Simulation summary

corundum (Al2O3), Be-on-Al substitution, charge -1, Be relaxed off the site; DFT (r2SCAN); Be–O distance for the 3 nearest O atoms among the neighbors of Be and of its initial site 1.63 Å; Be–O bond-stretching force constant k (3 closest O among the neighbours of Be and of its original site) 5.9 eV/Å²; Be–O distance (4th to 6th nearest O among the neighbors of Be and of its initial site) 2.47 Å; stretching constant k(Be–O) for the 4th–6th nearest O among atoms neighboring Be or its starting site -2.3 eV/Å²